Simulation summary

neutral As atom interacting with a neutral Nb atom in vacuum, lowest state identified, spin-unrestricted SCF; scalar-relativistic LDA (remark: unlike r2SCAN's); net number of unpaired electrons at 1.1 Å 0.00
amorphous In-Ga-Zn-O (In:Ga:Zn = 2:1:1), O atom (bonded to 1 In, 1 Ga and 2 Zn; 3.17 Å from the defect) at interstitial H (charge +1; as a hydroxyl; nearest metals Ga at 2.5 Å, Zn at 2.6 Å, In at 2.7 Å, Zn at 2.8 Å and In at 3.0 Å); r2SCAN meta-GGA (remark: not checked against measurements; a learned potential made the glass; includes a lasting rearrangement of the glass; without the cell's charged background, about 0.2 eV higher per unit of positive charge; with the core hole its sign may differ); initial-state O 1s core-level binding energy shift relative to the O average in the defect-free film 0.42 eV; initial-state chemical shift of the O 1s XPS binding energy from the same atom's defect-free value 0.28 eV
amorphous In-Ga-Zn-O (In:Ga:Zn = 1:1:4), O atom (neighbours Ga at 1.87 Å (which has 4 O), Zn at 1.98 Å (3 O), Zn at 2.01 Å (5 O), Zn at 2.15 Å (4 O); 2.55 Å from the defect) at an O vacancy holding one H (charge +1; as H on metal; the missing O was bonded to 1 In and 3 Zn; nearest metals Zn at 1.9 Å, Zn at 1.9 Å, Zn at 1.9 Å, In at 2.4 Å and Zn at 3.4 Å); r2SCAN meta-GGA (remark: not checked against measurements; a learned potential made the glass; without the cell's charged background, about 0.2 eV higher per unit of positive charge; with the core hole its sign may differ); initial-state O 1s core-level binding energy shift relative to the O average in the defect-free film 0.23 eV; initial-state chemical shift of the O 1s XPS binding energy from the same atom's defect-free value 0.70 eV
wurtzite AlN with Lu on 33.3% of the cation sites, (0001) film at +2% biaxial strain, one quasi-random Al32Lu16N48 cell, lowest unconstrained path found for polarization reversal in 48 formula units; GGA-PBEsol (remark: not checked against measurements); ferroelectric switching barrier 46.5 meV per formula unit
gaseous CdI2⁺, doublet, cation of: cadmium diiodide; ωB97X-D3(BJ); harmonic frequency 1 of 4 (lowest to highest) 42 1/cm; harmonic frequency 2 of 4 (lowest to highest) 43 1/cm; harmonic frequency 3 of 4 (lowest to highest) 128 1/cm; harmonic frequency 4 of 4 (lowest to highest) 274 1/cm
monoclinic gallium(III) oxide, Fe_i center, defect conc. 1E20/cm3, q = +1, 3 unpaired e⁻, directional avg., excl. free-carrier scattering; PBEsol (partly with r²SCAN force constants) + T-matrix and Boltzmann transport (remark: the same calculation in r2SCAN missed its lab check on dopants that give free carriers; the defect's scattering is probably a little low; leaves out scattering by the defect's spin or reorientation; rough, as an atom is too loosely held to be harmonic); lattice thermal conductivity at room temperature with a boundary scattering length of 20 nm 4.92 W m-1 K-1; lattice thermal conductivity at room temperature with a boundary scattering length of 100 nm 7.45 W m-1 K-1; lattice thermal conductivity at room temperature with a boundary scattering length of 1000 nm 10.6 W m-1 K-1
gas-phase reaction Cu(nacnac)(C2H4) → Cu(nacnac) + C2H4, nacnac: N,N'-dimethyl-2,4-pentanediiminato; a collision-limit estimate on CCSD(T)//PBE0-D3(BJ) (remark: not checked against measurements); upper limit of log10 k∞ (k∞ in s⁻¹) at 200 °C 3.5; upper limit of log10 k∞ (k∞ in s⁻¹) at 300 °C 6.1; upper limit of log10 k∞ (k∞ in s⁻¹) at 400 °C 7.9
amorphous InGaZnO4 of low density (5.24 g/cm³), In atom (bonded to 5 O; 3.74 Å from the defect) at an O vacancy holding one H (charge +1; as H on metal; the missing O was bonded to 1 In, 1 Ga and 1 Zn; nearest metals Ga at 1.5 Å, Zn at 2.4 Å, In at 3.3 Å, Zn at 3.4 Å and Zn at 3.4 Å); r2SCAN meta-GGA (remark: not checked against measurements; a learned potential made the glass; without the cell's charged background, about 0.2 eV higher per unit of positive charge; with the core hole its sign may differ); initial-state In 1s core-level binding energy shift relative to the In average in the defect-free film -0.33 eV; initial-state chemical shift of the In 1s XPS binding energy from the same atom's defect-free value -0.10 eV
the reaction Ru(cyclo[C(CH2CH2)CHCHCHCH])(dmpd)* → Ru(dmpd)* + cyclo[C(CH2CH2)CHCHCHCH]* on Ru(10-11), dmpd: 2,4-dimethylpentadienyl; r²SCAN+rVV10//rev-vdW-DF2 (remark: the same calculation in rev-vdW-DF2 missed its lab check); reaction barrier measured from the adsorbed reactant 0.27 eV
Si(100)-(2×1):F with one F per dimer atom, etch step (*Si)2(*SiF)SnF + HF(g) → (*Si)2SnF2 + *SiHF (HF breaking the Sn-Si dimer bond; Sn in place of the reacting Si atom), lateral cell size: 1.18 nm²; transition-state theory on HSE06-D3(BJ)//r²SCAN+rVV10 with a ωB97M-V cluster correction (remark: r2SCAN+rVV10 missed its lab check on barriers); log10 of the forward rate per vacant site (s⁻¹) from the gas at a reactant partial pressure of 1 Torr and 25 °C -13.7; log10 of the forward rate per vacant site (s⁻¹) from the gas at a reactant partial pressure of 1 Torr and 250 °C -6.6; log10 of the forward rate per vacant site (s⁻¹) from the gas at a reactant partial pressure of 1 Torr and 600 °C -2.8; log10 of the rate constant in s⁻¹ for reaction from the adsorbed state at 25 °C -8.3; log10 of the rate constant in s⁻¹ for reaction from the adsorbed state at 250 °C 0.6; log10 of the rate constant in s⁻¹ for reaction from the adsorbed state at 600 °C 5.3
amorphous In-Ga-Zn-O (In:Ga:Zn = 1:1:2), O atom (bonded to 2 Ga and 1 Zn; 3.48 Å from the defect) at an O vacancy holding two H (charge 0; as two H on metals; the missing O was bonded to 3 In and 1 Zn; nearest metals In at 2.1 Å, Zn at 2.3 Å, In at 2.5 Å, In at 2.6 Å and Zn at 3.4 Å); HSE06 on r²SCAN geometries (remark: such values missed their lab check; a learned potential made the glass; includes a lasting rearrangement of the glass); ¹⁷O quadrupole coupling constant (C_Q) 5.46 MHz
rock-salt yttrium monoselenide, r²SCAN geometry; r²SCAN + Boltzmann transport with a constant mean free path (remark: this method missed its lab check; the lattice has imaginary phonons at 295 K in one or more functionals); apparent carrier density 1/(e·abs(⟨RH⟩)) at 295 K 2.66 ×10²² cm⁻³; ratio of Hall mobility to mean free path (in nm) at 295 K 2.19 cm2/V·s
elementary step HCN* → CH* + N* at the Ni/Si-terminated (111) surface of NiSi; rev-vdW-DF2 (remark: not checked against measurements); reaction energy with each species adsorbed separately 0.00 eV
gas-phase dissociative ionization e⁻ + Hf(NEt2)3 → Hf(NEt2)2⁺ (rearranged) + NEt2 + 2 e⁻; PBE0-D3(BJ)//ωB97X-D3(BJ) (remark: not checked against measurements); reaction threshold energy from thermochemistry at 0 K 8.90 eV
Σ87 (11 -7 2)[11-2] symmetric tilt grain boundary in bcc Ta; RPBE (remark: not checked against measurements; may depend on the cell's size); work of separation (W_sep) 3.46 J m⁻²
gas-phase ion-pair formation e⁻ + ZrMe3 → ZrMe2⁺ + CH3⁻ + e⁻; ωB97M-V//ωB97X-D3(BJ) (remark: not checked against measurements); reaction threshold energy from thermochemistry at 0 K 9.28 eV